formula & space group & system & method & remark & result & measured \\
\hline
CaWO4 & R-3m & - & HSE06 & doubtful: it includes the strain energy of another functional's geometry & formation energy -2.37 eV/atom & CaWO4 (I41/a): formation enthalpy -1645.2 kJ/mol (single crystal, 298 K) \\
C10H15N3S8 & P1 & - & r2SCAN+D3(BJ) & - & volume 12.7 Å3/atom & - \\
tetragonal Ir₃Ni & P4/mmm & - & vdW-DF-cx & - & DOS within ~0.2 eV of EF 1.142 states/eV per atom; average band velocity magnitude at EF 4.045 10⁵ m/s & - \\
trirutile zinc tantalate & - & +0.5% biaxial strain in the (100) plane & HSE06 & - & calculated minimum direct band gap 4.420 eV; 50th-percentile optical transition energy 8.629 eV & unstrained ZnTa2O6 (Pbcn): band gap 4.36 eV \\
rhombohedral CdGa₄Sb₄Se & R3m & -0.8% biaxial strain in the (0001) plane & N12 & - & strain energy per atom 1.520 meV per atom; average of the two in-plane principal stresses (tension taken as positive) -0.908 GPa & - \\
ScB3N4 & P-43m & P-42m order & B3PW91 & - & 50th-percentile optical transition energy 10.37 eV & - \\
monoclinic Mn₂TiS₄ & Cm & +1.6% biaxial strain in the (001) plane & WC & - & DOS within ~0.2 eV of EF 0.599 states/eV per atom; spin polarisation near the Fermi level 2.40 %; largest single-site spin moment (m_max) 4.264 μ_B & - \\
tetragonal ordered CsSrP₀.₅As₀.₅ & P4mm & - & mBJ & - & direction-averaged hole mass mh (harmonic mean) 1.278 m0 & - \\